First-principles data

CaPtAl (space group Pbcm), neutral Pt-on-Ca antisite, 24-atom cell, from the pure elements
functional: optB88-vdW
remark: doubtful: it includes the strain energy of another functional's geometry
formation enthalpy: 1.0 eV

In6Ga2As5Sb3 (space group Cm), neutral Sb vacancy (site 1 of 3), 32-atom cell
functional: SOGGA11
remark: doubtful
cell spin magnetic moment: 0.018 μ_B
highest spin magnetic moment among all atomic sites: 0.003 μ_B

ZnMoF$_6$ (space group C2/m)
functional: rVV10
enthalpy of formation: -2.4 eV/atom

Ti17Sn (space group P6/mmm), close pair
functional: r²SCAN
a-axis length: 9.170 angstrom
c: 8.475 angstrom
d$_{min}$(Sn–Sn): 2.959 angstrom

KGa (space group Pnma), neutral Ga vacancy defect, 32-atom cell, Ga-rich
functional: HSE06
remark: doubtful: it includes the strain energy of another functional's geometry
formation enthalpy: 1.0 eV

ZnNiGaO$_4$ (space group Imma), substitutional Cd on the Zn site, 1 in 4
functional: r²SCAN
density of states within about 0.4 eV of the Fermi energy: 0.175 states/eV per atom
spin polarization near E$_F$: 99.88 %
cell spin magnetic moment: 4 μ_B
highest spin magnetic moment among all atomic sites: 0.921 μ_B

BeZnS$_2$, (010)-oriented film, about 7 Å thick ({110} on the underlying cubic axes)
functional: vdW-DF3-opt2
electron affinity χ: 3.4 eV

In$_3$Ga$_3$SeTe$_5$ (space group Cm), substitutional Pb on the Ga site (site 2 of 3), 1 in 9
functional: r2SCAN+D3(BJ)
a-axis length: 18.15 angstrom
unit-cell edge length b: 4.169 angstrom
c: 10.70 angstrom
average distance from the impurity site to the 4 nearest atoms: 2.931 angstrom
relative change in mean atomic volume: 1.381 %